Calculated properties

reaction Ir(MeCp)(chd)* → Ir(cyclo[C(CH2)CHCHCHCH])(chd)* + H* on Ir(211) precovered with 7.7 CO per nm², 1.82 nm² cell, chd: 1,3-cyclohexadiene by rev-vdW-DF2 (remark: this method missed its lab check on clean surfaces' barriers; it binds differently on the clean surface) => ETS(covered) − ETS(clean), both relative to the gas phase 2.25 eV
NH3(ads) → NH2(ads) + H(ads) on Ru(10-15) with 0.6 nm⁻² of preadsorbed para-cymene, 1.69 nm² cell, cymene: p-cymene by optB88-vdW//rev-vdW-DF2 (remark: the same calculation in rev-vdW-DF2 missed its lab check on clean surfaces' barriers; the barrier may be too high, as the path starts above the reactants' lowest state; the search may have missed a lower arrangement of the layer; the clean surface's cell may differ in width) => ETS(covered) − ETS(clean), both relative to the gas phase 0.11 eV
reaction Rh(EtCp)(cod)* → Rh(cyclo[CCH2CH2CHCHCH2CH2CH])(EtCp)* + H* on Rh(211) precovered with 1.1 (EtCp) per nm², 1.78 nm² cell, cod: 1,5-cyclooctadiene by r²SCAN+rVV10//rev-vdW-DF2 (remark: the same calculation in rev-vdW-DF2 missed its lab check on clean surfaces' barriers; DFT didn't follow the whole path; the slab's lower magnetic state isn't used; it binds differently on the clean surface) => ETS(covered) − ETS(clean), both relative to the gas phase 0.51 eV
reaction Al(N(CH3)2)3* → Al(N(CH3)2)2* + N(CH3)2* on Al/Ni-terminated NiAl(110) precovered with 2.4 Me-amd per nm², 1.64 nm² cell, Me-amd: N,N'-dimethylacetamidinate by RPBE//rev-vdW-DF2 (remark: the saddle has no imaginary mode on a rigid slab) => ETS(covered) − ETS(clean), both relative to the gas phase 3.75 eV
TiI4* → TiI3* + I* over Al-terminated Al3Ti(110) in the presence of 7.1 CH3 per nm², 1.4 nm² cell by optB88-vdW//rev-vdW-DF2 (remark: the same calculation in rev-vdW-DF2 missed its lab check on clean surfaces' barriers; the layer has a lower arrangement that the search missed; the layer rearranges into a lower form than its reference; the search may have missed a lower arrangement of the layer; the layer is metastable; it binds differently on the clean surface) => ETS(covered) − ETS(clean), both relative to the gas phase 4.12 eV
SiH3CH3* → SiH2CH3* + H* on C-precovered, Si-terminated Mo3Si(110) (11.1 C/nm²), 1.35 nm² cell by RPBE//rev-vdW-DF2 (remark: the layer has a lower arrangement that the search missed; the surface itself rearranges; counts from the reactant's rearranged layer; may include a further rebuilding of the surface; it binds differently on the clean surface) => ETS(covered) − ETS(clean), both relative to the gas phase 1.22 eV
loss of one H atom from adsorbed HCOOH to the Mo(110) surface, leaving HCOO* and H*, at a N(CH3)2 precoverage of 4.5 per nm², 1.12 nm² cell by RPBE//rev-vdW-DF2 (remark: the barrier may be too high, as the path starts above the reactants' lowest state; the layer rearranges into a higher form than its reference, and a lower one may exist) => ETS(covered) − ETS(clean), both relative to the gas phase 0.68 eV
reaction Ru(Me-amd)2(CO)2* → Ru(CH3NC(CH3)NCH2)(Me-amd)(CO)2* + H* on Al-terminated RuAl(100) precovered with 4.3 C2H5 per nm², 1.61 nm² cell, Me-amd: N,N'-dimethylacetamidinate by optB88-vdW//rev-vdW-DF2 (remark: the same calculation in rev-vdW-DF2 missed its lab check on clean surfaces' barriers; it binds differently on the clean surface) => ETS(covered) − ETS(clean), both relative to the gas phase 1.05 eV
the reaction SiH2I2* → SiHI2* + H* on Si-terminated IrSi(011) (axes b < a < c) precovered with 19.1 Ir per nm², 1.57 nm² cell by r²SCAN+rVV10//rev-vdW-DF2 (remark: the same calculation in rev-vdW-DF2 missed its lab check on clean surfaces' barriers; the saddle has no imaginary mode on a rigid slab; the surface itself rearranges; the clean surface's value is doubtful) => ETS(covered) − ETS(clean), both relative to the gas phase -0.72 eV
reaction SiH3CH3* → CH3* + SiH3* on Si-terminated CoSi2(111) precovered with 5.4 CH3 per nm², 1.12 nm² cell by optB88-vdW//rev-vdW-DF2 (remark: the same calculation in rev-vdW-DF2 missed its lab check on clean surfaces' barriers; the surface itself rearranges; it binds differently on the clean surface) => ETS(covered) − ETS(clean), both relative to the gas phase -0.03 eV
the reaction Al(N(CH3)2)3* → Al(N(CH3)2)2* + N(CH3)2* on Al-terminated θ-CuAl2(001) precovered with 2.2 Me-amd per nm², 1.83 nm² cell, Me-amd: N,N'-dimethylacetamidinate by RPBE//rev-vdW-DF2 (remark: the layer has a lower arrangement that the search missed; the layer rearranges into a higher form than its reference, and a lower one may exist) => ETS(covered) − ETS(clean), both relative to the gas phase 2.89 eV
the reaction CH3* → CH2* + H* on Si-terminated NiSi2(111) precovered with 15.6 Si per nm², 1.15 nm² cell by RPBE//rev-vdW-DF2 (remark: the barrier may be too high, as the path starts above the reactants' lowest state; the surface itself rearranges) => ETS(covered) − ETS(clean), both relative to the gas phase 0.30 eV